DFT results

Task: estimate the r2SCAN result for TiAuAl (I4mm).
Answer: D(E) averaged from about 0.2 eV below to about 0.2 eV above EF 0.497 states/eV per atom, mean Fermi speed 4.387 10⁵ m/s, unscreened plasma energy averaged over polarisation directions 4.244 eV, ab-plane unscreened plasma frequency 4.220 eV, c-axis unscreened plasma energy 4.292 eV and orientation-averaged ρλ product 13.48 10⁻¹⁶ Ω m²

Q: What does r2SCAN give for GaNY₃ (Pm3̄m) (uniaxial strain ∥ [001]: -0.8%)?
A: The D(E) averaged from about 0.2 eV below to about 0.2 eV above EF is 0.365 states/eV per atom, the unscreened plasma energy averaged over polarisation directions is 3.267 eV, the ab-plane unscreened plasma frequency is 3.273 eV, the c-axis unscreened plasma energy is 3.254 eV, the orientation-averaged ρλ product is 22.33 10⁻¹⁶ Ω m² and the basal-plane ρλ is 22.23 10⁻¹⁶ Ω m².

Task: estimate the rVV10 result for Mg₃Zr₂ (R3̄m) (+3% (0001) biaxial strain).
Answer: D(E) averaged from about 0.2 eV below to about 0.2 eV above EF 0.679 states/eV per atom, strain energy per atom 14.91 meV/atom and average in-plane normal stress (+ tensile, − compressive) 3.361 GPa

Task: estimate the optB86b-vdW result for TaTi3CN3 (P-6m2) (remark: doubtful).
Answer: D(E) averaged from about 0.2 eV below to about 0.2 eV above EF 0.486 states/eV per atom

Task: estimate the r2SCAN+rVV10 result for AgGaNiSr (R3m) (lattice parameters set to SrNiCuGa values).
Answer: D(E) averaged from about 0.2 eV below to about 0.2 eV above EF 0.506 states/eV per atom and mean Fermi speed 6.173 10⁵ m/s

Q: What does LDA give for TaNbMoP3 (Cm)?
A: The D(E) averaged from about 0.2 eV below to about 0.2 eV above EF is 0.388 states/eV per atom.

Task: estimate the PBEsol result for N₂Ti₂VW (P4mm).
Answer: D(E) averaged from about 0.2 eV below to about 0.2 eV above EF 0.652 states/eV per atom, unscreened plasma energy averaged over polarisation directions 4.074 eV, ab-plane unscreened plasma frequency 4.865 eV, c-axis unscreened plasma energy 1.563 eV, orientation-averaged ρλ product 11.37 10⁻¹⁶ Ω m² and basal-plane ρλ 8.307 10⁻¹⁶ Ω m²

Task: estimate the r2SCAN result for BiInPd₃Sn (R3) (lattice parameters set to Au₃InSnBi values).
Answer: D(E) averaged from about 0.2 eV below to about 0.2 eV above EF 0.399 states/eV per atom